Compound; Symmetry; Functional; Result
LiAlP2Se6; #149; HSE06; calculated electronic band gap 2.57 eV
Ca2Au2BiSb; #156; r2SCAN; cell volume per atom 25.4 Å^3/atom
CuBe2GaS4; #82; r2SCAN; "ε_∞ 5.95; lowest Γ-point optical vibrational wavenumber 114 1/cm; ω_max(Γ) with LO–TO splitting 593 1/cm; mean polar phonon frequency 278 1/cm"
BeIn2O4; #139; r2SCAN; CBM effective mass 0.17 m_0
Cs2LuF5; #44; r2SCAN; calculated smallest direct gap 6.77 eV
ThGa2; #141; r2SCAN; line resistivity at 8 nm linewidth and 300 K (square cross-section, r2SCAN) 123.2 μΩ cm
In3SbTe2; #164; r2SCAN; E_form -0.30 eV per atom
Gd2FeH6; Fm-3m; r2SCAN; "density 7.28 g/cm3; formation energy with respect to competing phases 59 meV atom⁻¹; cohesive energy of the solid 3.51 eV per atom; D(E_F) 0.07 per eV per atom"
Zr2BSb; #194; r2SCAN+rVV10; E_form -0.78 eV per atom
AuTh2N2; #164; r2SCAN; cell volume per atom 20.9 Å^3/atom
Li6Cu8Al15; #164; r2SCAN; "flat-surface solar absorptance 34 %; plasmonic quality factor −ε_1/ε_2 at 633 nm 0.00; optical reflectance for 633 nm light 61 %; luminous transmittance in daylight (10 nm film) 12 %; polarization-dependent reflectance difference (633 nm) 4 points; ratio of the second-largest to the largest principal plasma energy 1"
InSb2S4Cl; #11; r2SCAN+rVV10; E_form -0.58 eV per atom